Q: What does DFT-HSE06 give for PrAgAl3 [I4mm] (+1.5% biaxial strain in the (100) plane)?
A: The volume is 21 A^3/atom.